{"formula": "gas-phase dissociation Ti(NMe2)(OH)2⁺ → Ti(NMe2)(OH)⁺ + OH", "xc": "ωB97M-V//ωB97X-D3(BJ)", "remark": "not checked against measurements", "energy change on dissociation at 0 K [eV]": 4.74}
{"formula": "gas-phase dissociation Sb(SiMe3)2⁺ → Sb(SiMe3)⁺ (rearranged) + SiMe3", "xc": "ωB97M-V//ωB97X-D3(BJ)", "remark": "not checked against measurements; a ground state's spin is unsure", "energy change on dissociation at 0 K [eV]": 3.09}
{"formula": "the gas-phase dissociation Nb(O)H2⁺ (rearranged) → NbH2⁺ (rearranged) + O", "xc": "ωB97M-V//ωB97X-D3(BJ)", "remark": "not checked against measurements; unsure, as CCSD(T) disagrees; a ground state's spin is unsure", "energy change on dissociation at 0 K [eV]": 6.82}
{"formula": "the gas-phase dissociation MnI(CO)2⁻ → Mn(CO)2⁻ + I", "xc": "ωB97M-V//ωB97X-D3(BJ)", "remark": "not checked against measurements; spin-contaminated; a ground state's spin is unsure", "energy change on dissociation at 0 K [eV]": 4.22}
{"formula": "gas-phase dissociation MeCN⁺ → CMe + N⁺", "case": "parent molecule: acetonitrile", "xc": "ωB97M-V//ωB97X-D3(BJ)", "remark": "not checked against measurements", "energy change on dissociation at 0 K [eV]": 11.87}
{"formula": "unimolecular decomposition of isolated AuCl⁺ to Au and Cl⁺", "xc": "ωB97M-V//ωB97X-D3(BJ)", "remark": "not checked against measurements; includes a large, rough spin-orbit shift", "energy change on dissociation at 0 K [eV]": 5.67}
{"formula": "the gas-phase dissociation GeHI⁻ → GeI⁻ + H", "xc": "ωB97M-V//ωB97X-D3(BJ)", "remark": "not checked against measurements", "energy change on dissociation at 0 K [eV]": 2.79}
{"formula": "fragmentation of gaseous CuCl(CO)⁺ to Cu(CO)⁺ and a neutral Cl atom", "xc": "ωB97M-V//ωB97X-D3(BJ)", "remark": "not checked against measurements", "energy change on dissociation at 0 K [eV]": 1.49}
{"formula": "the gas-phase dissociation C2H5F⁺ → C2H5⁺ + F", "case": "parent molecule: fluoroethane", "xc": "ωB97M-V//ωB97X-D3(BJ)", "remark": "not checked against measurements", "energy change on dissociation at 0 K [eV]": 1.50}
{"formula": "gas-phase fragmentation of the AlH2(OSiH3)⁻ anion to H⁻ and neutral AlH(OSiH3)", "xc": "ωB97M-V//ωB97X-D3(BJ)", "remark": "not checked against measurements", "energy change on dissociation at 0 K [eV]": 3.11}
{"formula": "fragmentation of gaseous SnClI3⁺ to SnI3⁺ and a neutral Cl atom", "xc": "ωB97M-V//ωB97X-D3(BJ)", "remark": "not checked against measurements", "energy change on dissociation at 0 K [eV]": 1.75}
{"formula": "the gas-phase dissociation MoO2Cl2(OMe2)⁺ (in loosely held pieces) → MoO2Cl2⁺ + Me2O", "xc": "ωB97M-V//ωB97X-D3(BJ)", "remark": "not checked against measurements", "energy change on dissociation at 0 K [eV]": 2.36}
{"formula": "gas-phase dissociation IrCp(CO)(CNMe)⁺ → IrCp(CNMe)⁺ + CO", "case": "CNMe: methyl isocyanide", "xc": "ωB97M-V//ωB97X-D3(BJ)", "remark": "not checked against measurements; far from the other functionals", "energy change on dissociation at 0 K [eV]": 2.33}
{"formula": "the gas-phase dissociation Ni(C2H4)(CO)⁺ → Ni(C2H4) + CO⁺", "xc": "ωB97M-V//ωB97X-D3(BJ)", "remark": "not checked against measurements; unsure, as CCSD(T) disagrees; the double hybrid and the other functionals disagree", "energy change on dissociation at 0 K [eV]": 9.27}
{"formula": "gas-phase dissociation YH(OMe)2⁻ → Y(OMe)2⁻ + H", "xc": "ωB97M-V//ωB97X-D3(BJ)", "remark": "not checked against measurements", "energy change on dissociation at 0 K [eV]": 2.64}
{"formula": "gas-phase dissociation YCl2(OiPr)⁺ → YCl(OiPr) + Cl⁺", "xc": "ωB97M-V//ωB97X-D3(BJ)", "remark": "not checked against measurements", "energy change on dissociation at 0 K [eV]": 8.94}
{"formula": "gas-phase dissociation InCl2(NMe3)⁻ → InCl(NMe3)⁻ + Cl", "xc": "ωB97M-V//ωB97X-D3(BJ)", "remark": "not checked against measurements", "energy change on dissociation at 0 K [eV]": 4.94}
{"formula": "gas-phase dissociation InH(OtBu)⁻ → In(OtBu) + H⁻", "xc": "ωB97M-V//ωB97X-D3(BJ)", "remark": "not checked against measurements", "energy change on dissociation at 0 K [eV]": 2.02}
{"formula": "gas-phase fragmentation of the SnHF⁻ anion to F⁻ and neutral SnH", "xc": "ωB97M-V//ωB97X-D3(BJ)", "remark": "not checked against measurements", "energy change on dissociation at 0 K [eV]": 2.71}
{"formula": "gas-phase dissociation ZrCl3(NHtBu)⁺ → ZrCl2(NHtBu)⁺ (rearranged) + Cl", "xc": "ωB97M-V//ωB97X-D3(BJ)", "remark": "not checked against measurements", "energy change on dissociation at 0 K [eV]": 2.84}
{"formula": "reaction C2H5F⁺(g) → CH2FCH2(g) + H⁺(g)", "case": "parent molecule: fluoroethane", "xc": "ωB97M-V//ωB97X-D3(BJ)", "remark": "not checked against measurements", "energy change on dissociation at 0 K [eV]": 6.47}
{"formula": "gas-phase fragmentation of the TaCl2Br⁻ anion to Cl⁻ and neutral TaClBr", "xc": "ωB97M-V//ωB97X-D3(BJ)", "remark": "not checked against measurements; a ground state's spin is unsure", "energy change on dissociation at 0 K [eV]": 2.74}
{"formula": "gas-phase fragmentation of the SF3Br⁻ anion to F⁻ and neutral SF2Br", "xc": "ωB97M-V//ωB97X-D3(BJ)", "remark": "not checked against measurements", "energy change on dissociation at 0 K [eV]": 2.90}
{"formula": "gas-phase fragmentation of the PbOCl2⁻ anion to O⁻ and neutral PbCl2", "xc": "ωB97M-V//ωB97X-D3(BJ)", "remark": "not checked against measurements", "energy change on dissociation at 0 K [eV]": 3.43}
{"formula": "the gas-phase dissociation RuI3⁺ → RuI2⁺ + I", "xc": "ωB97M-V//ωB97X-D3(BJ)", "remark": "not checked against measurements; includes a large, rough spin-orbit shift; a ground state's spin is unsure", "energy change on dissociation at 0 K [eV]": 1.72}
{"formula": "gas-phase dissociation Cu(OH)(Me-amd)⁻ (rearranged) → Cu(OH)⁻ + Me-amd", "case": "Me-amd: N,N'-dimethylacetamidinato", "xc": "ωB97M-V//ωB97X-D3(BJ)", "remark": "not checked against measurements; the double hybrid and the other functionals disagree", "energy change on dissociation at 0 K [eV]": 3.87}
{"formula": "gas-phase unimolecular decomposition of the SnH(NH2)2 cation to the SnH(NH2) cation and neutral NH2", "xc": "ωB97M-V//ωB97X-D3(BJ)", "remark": "not checked against measurements", "energy change on dissociation at 0 K [eV]": 3.45}
{"formula": "fragmentation of gaseous Te(SiH3)Cl⁺ to Te(SiH3)⁺ and a neutral Cl atom", "xc": "ωB97M-V//ωB97X-D3(BJ)", "remark": "not checked against measurements", "energy change on dissociation at 0 K [eV]": 2.58}
{"formula": "gas-phase dissociation Mn2(CO)10⁻ → Mn(CO)5⁻ + Mn(CO)5", "xc": "ωB97M-V//ωB97X-D3(BJ)", "remark": "not checked against measurements; the double hybrid and the other functionals disagree", "energy change on dissociation at 0 K [eV]": 0.85}
{"formula": "reaction CClI2⁺(g) → CClI(g) + I⁺(g)", "xc": "ωB97M-V//ωB97X-D3(BJ)", "remark": "not checked against measurements", "energy change on dissociation at 0 K [eV]": 4.39}
{"formula": "the gas-phase dissociation YH3⁻ → YH2⁻ + H", "xc": "ωB97M-V//ωB97X-D3(BJ)", "remark": "not checked against measurements", "energy change on dissociation at 0 K [eV]": 3.02}
{"formula": "the gas-phase dissociation SnF(NH2)3⁻ → Sn(NH2)3 + F⁻", "xc": "ωB97M-V//ωB97X-D3(BJ)", "remark": "not checked against measurements", "energy change on dissociation at 0 K [eV]": 2.21}